{"compound": "orthorhombic PbGe₂SSe₂", "space_group": "Imm2", "system": "at 6 GPa", "method": "LAK", "optical absorption threshold at 10 per micron [eV]": 1.398, "spectral reflectance at 589 nm [%]": 49.24, "extinction coefficient k at 589 nm": 1.964, "n(193 nm)": 1.066, "extinction coefficient k at 193 nm": 1.995}
{"compound": "trigonal europium manganese hydride (Eu₂MnH₆)", "space_group": "P-3m1", "method": "TM", "remark": "doubtful: it includes the strain energy of another functional's geometry", "ΔHf [eV atom⁻¹]": -0.50}
{"compound": "orthorhombic intermetallic Fe₂Pd₃Ni₃", "space_group": "Pmmm", "system": "(001) plane strained biaxially by -3%, remaining dimensions unchanged", "method": "DFT-LDA", "magnetization M [μ_B/atom]": 1.10}
{"compound": "TaTi3P2", "space_group": "I4mm", "method": "PET-OMat-S (machine-learned potential)", "elastic stiffness c44 [GPa]": 87.83, "Poisson's ratio from the Hill-averaged bulk and shear moduli": 0.278, "isotropic aggregate VP [km/s]": 6.321, "speed of sound (shear waves, polycrystal) [km/s]": 3.505, "elastic Debye temperature θD [K]": 473.2}
{"compound": "tetragonal Pb₂ScO₃F", "space_group": "P4/nmm", "method": "WC", "remark": "doubtful", "reciprocal of the direction-averaged inverse hole effective mass [m_e]": 0.690}
{"compound": "α-quartz silicon dioxide", "space_group": "P3₂21", "system": "shear strain of +3% between the [0001] and [11-20] directions", "method": "vdW-DF-C09", "reciprocal of the direction-averaged inverse hole effective mass [m_e]": 2.761}
{"compound": "hexagonal cesium scandium telluride (CsScTe₂)", "space_group": "P6₃/mmc", "method": "rev-vdW-DF2", "remark": "doubtful: it includes the strain energy of another functional's geometry", "ΔHf [eV atom⁻¹]": -1.32}
{"compound": "orthorhombic intermetallic MoRu₆Co", "space_group": "Cmm2", "system": "+1.6% uniaxial deformation along [010], cell otherwise fixed", "method": "MACE-MPA-0 (machine-learned potential)", "E_strained − E_unstrained [meV/atom]": 6.231, "applied uniaxial stress (σ > 0 for tension) [GPa]": 8.841}
{"compound": "cubic intermetallic PdCu₄Ag", "space_group": "F-43m", "method": "r2SCAN meta-GGA", "average volume per atom [Å³/atom]": 13.1}
{"compound": "ScGa2AlN4", "space_group": "Pm", "system": "+6.75% shear strain between [100] and [010]", "method": "GGA-PBEsol", "remark": "doubtful", "reciprocal of the direction-averaged inverse hole effective mass [m_e]": 1.383}
{"compound": "LiLu2NbO6", "space_group": "P21/c", "system": "+1.6% biaxial strain in the (010) plane", "method": "GGA-PBEsol", "E_strained − E_unstrained [meV/atom]": 2.889, "average in-plane normal stress (+ tensile, − compressive) [GPa]": 2.485}
{"compound": "cubic intermetallic Co₃RuAl₄", "space_group": "Im-3m", "method": "GGA-PBEsol", "ΔHf [eV atom⁻¹]": -0.64}
{"compound": "PdPt3Si4", "space_group": "P-1", "system": "-4.5% uniaxial strain along [100]", "method": "r2SCAN meta-GGA", "largest Pt–ligand distance in the first coordination shell [Å]": 2.975, "average transverse strain [%]": 1.568}
{"compound": "cubic intermetallic LiZrPdTl", "space_group": "P-43m", "method": "AM05", "remark": "doubtful: it includes the strain energy of another functional's geometry", "ΔHf [eV atom⁻¹]": -0.34}
{"compound": "monoclinic C₄H₅F₂NO₂", "space_group": "P2₁/c", "system": "at 4.5 GPa", "method": "r2SCAN meta-GGA", "remark": "doubtful", "reciprocal of the direction-averaged inverse hole effective mass [m_e]": 7.160}
{"compound": "monoclinic Hf₂V₆SiGe₃", "space_group": "C2", "system": "fixed Hf₂Ta₆SiGe₃ cell", "method": "r2SCAN meta-GGA", "average DOS within approximately ±0.4 eV of the Fermi level [states/eV per atom]": 0.914}